Simulation summary

compound  symmetry  method  result  measured
yttrium magnesium silicide YMgSi  Pnma, no. 62  PBE  ρ 3.63 g/cm³; formation energy ΔEcp relative to the most competing phases 60 meV/atom; E_coh 3.97 eV per atom; electronic density of states at the Fermi level N(EF) 0.68 per eV per atom  -
Y6NiZn2 intermetallic  Immm, no. 71  r2SCAN  ρ 5.17 g/cm³; formation energy ΔEcp relative to the most competing phases 24 meV/atom; E_coh 3.84 eV per atom; electronic density of states at the Fermi level N(EF) 0.76 per eV per atom  -
Na2S2O7  C2, no. 5  PBE  ρ 2.39 g/cm³; formation energy ΔEcp relative to the most competing phases 24 meV/atom; E_coh 4.32 eV per atom  Na2S2O7 (P-1): density 2.658 g/cm³ (298 K)
beryllium niobium nitride Be2NbN3  P-3m1, no. 164  r2SCAN  ρ 4.59 g/cm³; formation energy ΔEcp relative to the most competing phases 183 meV/atom; E_coh 5.70 eV per atom  -
FeClF2  I41/amd, no. 141  r2SCAN+U  ρ 2.71 g/cm³; formation energy ΔEcp relative to the most competing phases 27 meV/atom  -
Ag2HgSiTe4  I-42m, no. 121  r2SCAN+rVV10  ρ 6.40 g/cm³; formation energy ΔEcp relative to the most competing phases 15 meV/atom; E_coh 2.84 eV per atom  -
gamma-Na2UF6  -  r2SCAN  ρ 5.31 g/cm³; formation energy ΔEcp relative to the most competing phases 9 meV/atom; E_coh 5.05 eV per atom  density 5.06 g/cm³ (γ, orthorhombic, X-ray diffraction)
lithium palladium oxide Li2PdO3  C2/m, no. 12  PBE  ρ 4.99 g/cm³; formation energy ΔEcp relative to the most competing phases -114 meV/atom; E_coh 4.01 eV per atom  -
tantalum vanadium boride TaV2B2  P4/mbm, no. 127  r2SCAN  ρ 9.43 g/cm³; formation energy ΔEcp relative to the most competing phases 25 meV/atom; E_coh 6.72 eV per atom; electronic density of states at the Fermi level N(EF) 0.31 per eV per atom  -
Cs3NiO2(TeO3)  P-1, no. 2  r2SCAN  ρ 4.36 g/cm³; formation energy ΔEcp relative to the most competing phases 31 meV/atom; E_coh 3.78 eV per atom  -
cesium silver palladium fluoride CsAgPd2F6  Pmn21, no. 31  r2SCAN  ρ 6.08 g/cm³; formation energy ΔEcp relative to the most competing phases 41 meV/atom; E_coh 3.40 eV per atom  -
barium cobalt fluoride BaCoF4  Cmc21, no. 36  r2SCAN+U  ρ 5.04 g/cm³; formation energy ΔEcp relative to the most competing phases -7 meV/atom  density 4.98 g/cm³ (single crystal)
NbPtBe intermetallic  P-62m, no. 189  r2SCAN  ρ 12.01 g/cm³; E_coh 5.91 eV per atom; electronic density of states at the Fermi level N(EF) 0.738 per eV per atom  -
PN2  Pa-3  r2SCAN  ρ 3.72 g/cm³; formation energy ΔEcp relative to the most competing phases 1181 meV/atom; E_coh 3.52 eV per atom; electronic density of states at the Fermi level N(EF) 0.23 per eV per atom  -
scandium iron cobalt boride ScFeCo3B4  Pmn21, no. 31  PBE  ρ 6.37 g/cm³; formation energy ΔEcp relative to the most competing phases 12 meV/atom; E_coh 5.96 eV per atom; electronic density of states at the Fermi level N(EF) 0.70 per eV per atom  -
cesium lead iodide CsPbI3  Cmcm, no. 63  r2SCAN+rVV10  ρ 5.33 g/cm³; formation energy ΔEcp relative to the most competing phases 14 meV/atom; E_coh 2.83 eV per atom  -